According to r2SCAN+rVV10//rev-vdW-DF2, SiH2I2* → SiH2I* + I* on Cl-precovered, Si-terminated tetragonal MoSi2(112) (8.1 Cl/nm²) (1.24 nm² cell) (remark: not checked against measurements; the surface itself rearranges; the layer rearranges into a higher form than its reference, and a lower one may exist; the layer rearranges into a lower form than its reference; the layer has a lower arrangement that the search missed; may include a further rebuilding of the surface) has an energy of reaction with all species adsorbed separately of 1.19 eV.
At the r2SCAN+rVV10 level, a gain peak (mostly the antisymmetric deformation of CH3 bonded to Si) in the infrared difference spectrum (after less before, reacting groups only, field normal to the surface, 20 cm-1 line width) of the step SiMe3(NMe2) → SiMe3* + NMe2* on Ru(0001), with a quarter layer of O in hcp hollows (2×2) (1.0 nm² cell) (remark: such values missed their lab check in r2SCAN+rVV10; the product may have lower forms) shows a harmonic vibrational wavenumber ν̃ of 1443 cm^-1.
At the r2SCAN meta-GGA level, polar orthorhombic (Pca21) Hf0.5Zr0.5O2 with Gd on 12.5% of the cation sites and F on 6.25% of the anion sites (stress-free, one quasi-random Hf14Zr14Gd4O60F4 cell, uniform polarization reversal with oxygen crossing the cation planes, through Pbcm) (remark: the same calculation in r2SCAN+rVV10 missed its lab check; real films switch at far lower fields) shows a homogeneous-switching coercive field from the path's steepest slope, forward of 15.9 MV/cm and an Ec (intrinsic, max. path slope, backward) of 15.1 MV/cm.
At the DFT (PBEsol) level, Ru randomly substituted for Rh in Rh (Fm-3m, no. 225) (12.0 per 100 lattice sites) shows a minimum Ru–Ru nearest-neighbor distance of 2.61 Å, a d_min(Ru–Rh) of 2.62 Å and a minimum Rh–Rh nearest-neighbor distance of 2.62 Å.
According to DD-r2SCAN, the Sc_Mg–Li_Mg complex in MgO (in its lowest form at each charge) (remark: not checked against measurements) has a relaxation volume for q = +1, EF at the VBM of 5.3 Å³ and a relaxation volume for q = +1, EF at the CBM of 15.6 Å³.
According to r2SCAN meta-GGA, an O atom (bonded to 3 Ga; 3.65 Å from the defect) at interstitial H (charge +1; as a hydroxyl; nearest metals Zn at 2.5 Å, Ga at 2.5 Å, Ga at 2.6 Å, Zn at 2.6 Å and Ga at 2.7 Å) in amorphous multicomponent oxide with In, Ga and Zn cations in a mole ratio of 1:4:1 (remark: such values missed their lab check; a learned potential made the glass) has a ¹⁷O quadrupolar coupling constant C_Q of 4.77 MHz and an electric-field-gradient (EFG) asymmetry η of 0.74.
At the HSE06 hybrid DFT level, an O vacancy near the interface of orthorhombic HfO2(100) on amorphous SiO2 (1.9 Å into the amorphous SiO2 from interface 1, total charge 0, reaction: Si-Si + H2 → Si-H + H-Si) (remark: one path at one site in one model; may include a change elsewhere in the stack; the products have a lower arrangement; not checked against measurements) shows an activation energy for the reverse reaction, Ea,r of 2.05 eV and a ΔE = E_final − E_initial of 0.37 eV.
At the RPBE on r2SCAN+rVV10 geometries level, single Ca atom on freestanding 1T-TiS2 monolayer with two S vacancies at nearest sites on opposite faces (remark: not checked against measurements; the empty opening is metastable; the highest hop lies on one face, not in the crossing; assumes that the spin changes freely) shows an energy barrier for passing through the monolayer from the landing site of 1.35 eV.
At the rev-vdW-DF2 level, an ordered monolayer of the sulfonic acid C12H26O3S (R-SO3H → RSO3* + H*, R = dodecyl, H* on a surface anion) on bare rutile GeO2(110) (2.8 molecules per nm², 1 per cell) (remark: this kind of calculation missed its lab check; sensitive to the slab's thickness) shows a molecular layer thickness, taken as the vertical distance from the uncoated surface's top atom to the layer's top atom, H not counted of 9.9 Å.
At the DFT (PBEsol) level, grain-boundary diffusion of Ge along the Σ11 (113)[1-10] symmetric tilt boundary of fcc Cu (remark: the same calculation in r2SCAN missed its lab check) shows an energy of substitutional Ge relative to the lowest-energy Ge configuration there of 0.00 eV and an energy of the Ge_Cu–v_Cu pair above the most favourable Ge configuration there of 0.90 eV.
According to PBE0-D3(BJ) on r2SCAN+rVV10 geometries, the reaction B-C + CH3OH → B-OCH3 + H-C of one molecule with one B-C bond in amorphous SiBCN with 8 at.% H (Si28B24N54C8H10 model) (at one 1.6 Å bond picked as typical, with the attacked B bonded to 2 N and 1 C, and the leaving C to 4 B at angles of 108°, 118° and 119° to the bond) (remark: the same calculation in r2SCAN+rVV10 missed its lab check on reaction energies; the glass is a bond-switching model; this glass's gap and easiest reactions may be those of defects) has a reaction energy relative to the gas-phase molecule and the pristine glass (negative = exothermic) of 0.58 eV.
At the r2SCAN+rVV10 level, the etch step (*N)(*O)2Si(NH2) + HF(g) → (*O)2SiF(NH2) + *NH (HF breaking the Si-N back bond, with a neighbouring group of the surface as the proton's relay) on a-Si2N2O slab carrying 1.7 NH2, 3.4 OH and 3.4 NH per nm² of surface (at the Si that starts bonded to O at 1.63, O at 1.64, N at 1.71 and N at 1.72 Å, whose 1.72 Å bond breaks, 1.18 nm² cell) (remark: not checked against measurements; its edge-sharing tetrahedra may be unusually reactive; one patch of a glass that a learned potential made; one site of one small amorphous model; the surface is metastable, as it has a lower form) shows a reaction energy ΔEr (product relative to isolated reactants) of -0.56 eV.
At the ωB97M-V//ωB97X-D3(BJ) level, the gas-phase dissociation NiH(dmamp) → NiH + dmamp (dmamp: 1-dimethylamino-2-methyl-2-propoxo) (remark: not checked against measurements) shows a ΔE_diss(0 K) of 3.60 eV.
At the LC-ωPBE-D3(BJ)/SMD//B3LYP-D4 level, aqueous oxidation of an edge SiHF-Si linkage in an H-terminated 10-atom Si cluster that represents the (100) surface, by H2O2 in the presence of HF (3 further explicit waters, etchant at 1 mol/L, its parts already together, multistep oxidation) (remark: this method missed its lab check) shows a relative Gibbs energy of the pre-reactive complex (25 °C, separated reactants as zero) of 21.8 kJ/mol, a G_rel of the Si–O bond-forming, H-transfer transition state TS1 (25 °C, zero at separated reactants) of 46.1 kJ/mol, a Gibbs free energy of the intermediate (adduct) relative to the separated reactants at 25 °C of 43.8 kJ/mol, a ΔG‡ of TS2 for Si–O formation with Si–Si cleavage, O–O cleavage and H transfer at 25 °C, measured from the separated reactants of 84.1 kJ/mol and a Gibbs energy ΔG of the post-reactive complex relative to the reactants at infinite separation (25 °C) of -470.5 kJ/mol.
According to r2SCAN+rVV10, one Pt adatom on freestanding perfect 1H-WSe2 monolayer with the in-plane lattice expanded by 2% biaxially (remark: not checked against measurements; the top is a crossing of two electronic states) has an energy barrier for passing through the monolayer from the landing site of 1.75 eV.
At the optB88-vdW//rev-vdW-DF2 level, CH3CH(CH2)CH3 adsorbates on η2-CuAl(001) with Al/Cu termination, b < c < a axis convention (1.23 nm² cell) (remark: not checked against measurements; the surface itself rearranges; a forced packing, past saturation) shows an integral formation energy per adsorbate at 6.5 nm⁻², CH4(g)/H2(g) references of 2.84 eV.
At the r2SCAN ΔSCF on r2SCAN+rVV10 geometries level, a surface Ni atom (bonded to 4 Si, and to N of the adsorbate; 0.4 Å above the adsorbate-free surface's top heavy atom) beside intact adsorbed Hf(NEtMe)4 on clean NiSi(010) surface (indexed in Pnma with b as the shortest axis) (coverage 0.44 per nm²) (remark: its lab check passed, but had no case like this; the thin slab distorts; the surface is metastable, as it has a lower form) shows a Ni 2p3/2 binding energy shift relative to the substrate peak of -0.64 eV, an initial-state contribution to the Ni 2p3/2 core-level shift relative to the substrate peak of -0.56 eV and a ΔBE_final(Ni 2p3/2) vs. substrate peak of -0.08 eV.
According to DD-PBE0 on HSE06 geometries, the Nb_Hf–Lu_Hf complex in monoclinic HfO2 (charge -1, spin 1/2, about C1 symmetry, nucleus: Nb with 7 O at 2.00 to 2.27 Å, part of the defect and with the most spin) (remark: transition-metal guests' couplings missed their lab check; much of the isotropic part may be the PAW potential's error; the PAW potential put a test molecule's isotropic part far off; the orbital term is left out, and may be large) has an isotropic hyperfine parameter a(⁹³Nb) of -243 MHz.
At the optB86b-vdW on r2SCAN geometries level, Nb migration by the interstitial mechanism in Mo2C (Pbcn) (axes a < c < b) (remark: not checked against measurements) shows an Em along [20-1] of 1.41 eV, a barrier to long-range 3D migration of 1.51 eV, a highest saddle-point energy along the Nb diffusion path relative to bulk Nb of 6.32 eV, an energy of the true interstitial relative to the lowest-energy configuration, in which it occupies a host site of 0.60 eV and an interstitial migration energy Em along a path that never takes a substitutional site of 0.91 eV.
At the r2SCAN meta-GGA level, Zn-doped Ge (Fd-3m, 3.12 at.% substitutional Zn, 1.4×10²¹ cm⁻³) (periodic array of neutral dopants, at the undoped r2SCAN lattice) shows a mean lattice strain Δa/a on cell relaxation of -0.032 % and a dopant lattice expansion coefficient β = (Δa/a)/N of -0.23 Å³.
At the PBE0-D3(BJ) on r2SCAN+rVV10 geometries level, the reaction Si-O + HCl → Si-Cl + H-O of one molecule with one Si-O bond in La2Si2O7 (amorphous) (at one 1.6 Å bond picked for a low transition state, with the attacked Si bonded to 4 O, and the leaving O to 1 Si and 2 La at angles of 95° and 116° to the bond) (remark: a learned potential made the glass) shows a theoretical supercell bandgap at the Γ point prior to insertion of the molecule of 6.96 eV.
According to r2SCAN+rVV10, the removal of one surface atom as GeCl4(g) on Ge(111) bearing one H per top Ge atom, following adsorption of 4.8 HCl per nm² (1.25 nm² cell) (remark: not checked against measurements; a rebuilt layer, which a real surface needn't reach; an upper bound) has a removal energy at the easiest site found, with any ligands taken from the surface of 3.57 eV.
According to PBEsol on HSE06 geometries, the Os_Al defect in AlN (charge +3, spin 1, about C3v symmetry, nucleus: Al with 4 N at 1.84 to 2.03 Å, 3.1 Å from the atom with the most spin, mean of 3 alike) (remark: the isotropic part lacks core polarization) has a ²⁷Al isotropic hyperfine coupling constant of 10.8 MHz and a ²⁷Al anisotropic hyperfine constant b (A∥ = a + 2b) of 1.82 MHz.
According to r2SCAN+rVV10, HNMe2 adsorbed on GaN(10-10), with one F on each top Ga and one H on each top N (coverage 1.01 per nm², intact) has a shortest H-bond distance r(H···N), surface-donated of 1.62 Å and a maximum change in C–N bond length upon adsorption of 0.012 Å.
At the rev-vdW-DF2 level, the surface step Ni(CO)(ads) → Ni(ads) + CO(ads) on NiAl(100) with Al termination (remark: this method missed its lab check; the barrier may be too low, as DFT didn't follow the whole path) shows a forward activation barrier from the adsorbed reactant of 1.10 eV.
At the HSE06 hybrid DFT level, H at an interstitial site in a-SnO2 (mean over 15 sites with 2 Sn around the hydroxyl's O, Fermi level at the conduction band minimum, against ½H2) (remark: a learned potential made the glass; not checked against measurements) shows an E^f (q = +1) of -1.54 eV.
At the DD-r2SCAN level, the Zn_Ga–C_O complex in β-Ga2O3 (in its lowest form at each charge) (remark: the supercell may bias an open shell's anisotropy; not checked against measurements) shows a biaxial strain coefficient of the formation energy, (001) plane, tensile strain positive, charge state q = 0 of -224 meV/% and a slope of defect formation energy vs. axial tensile strain, uniaxial stress in the [100] direction, q = 0 of -121 meV/%.
At the r2SCAN+rVV10 level, zinc-blende-type Al0.67Sc0.33N alloyed with Ca and Ti at cation fractions of 2.08% and 2.08%, respectively (stress-free, one quasi-random Al30Sc16TiCaN48 cell) shows an ECN of Al of 4.0, an average bond distance of Al to its bonded neighbors of 1.913 Å, an ECN of Sc of 4.0, an average bond distance of Sc to its bonded neighbors of 2.074 Å, an ECN of Ca of 4.0 and an average bond distance of Ca to its bonded neighbors of 2.243 Å.
According to r2SCAN meta-GGA, diffusion of the pair of substitutional S and a vacancy on Si sites along the Σ11 (113)[1-10] symmetric tilt grain boundary in fluorite NiSi2 (remark: not checked against measurements) has a defect formation energy at the boundary minus that of the same defect in bulk NiSi2 of -1.37 eV.
At the LAK on r2SCAN geometries level, 4H-SiC:Tl (P63mc, 1.56% of Si sites, [Tl] = 7.6×10²⁰ cm⁻³) (periodic array of neutral dopants, site beside 4 C (hexagonal), at the undoped r2SCAN lattice, site symmetry 3m, no spin-orbit coupling) (remark: not checked against measurements; another form is close in energy, and other methods may prefer it) shows a spin-down (minority) shift on doping of the lowest branch of the split conduction band edge of 0.008 eV, a spectral weight of the lowest component of the split conduction band minimum in the minority-spin channel of 29 %, a ΔE_CBM (doped − undoped, 2nd-lowest sublevel, minority spin) of 0.060 eV and a spectral weight of the 2nd-lowest sublevel of the split CB edge for minority spin of 59 %.
At the PBE0-D3(BJ) on r2SCAN+rVV10 geometries level, the reaction In-O + HCl → In-Cl + H-O of one molecule with one In-O bond in InGaZnO4 (amorphous) (at one 2.09 Å bond picked for a low transition state and for a low product, with the attacked In bonded to 5 O, and the leaving O to 1 Zn and 2 In at angles of 93° and 132° to the bond) (remark: a learned potential made the glass; the molecule falls apart with no barrier) shows a theoretical Eg(Γ) of the product cell of 3.35 eV.
At the HSE06 hybrid DFT level, C on O's site next to P on Si's site in α-quartz SiO2 (P3221) (net spin 0 μB at charge +3 and 1 μB at charge +2) (remark: one charge is never the lowest (negative U); the pair isn't bound at some charges; an unsure charge correction; other motions may carry the capture; one vibration describes it poorly; such barriers missed their lab check, and real ones can be far lower) shows a Marcus electron-capture barrier, q = +3 of 1.80 eV.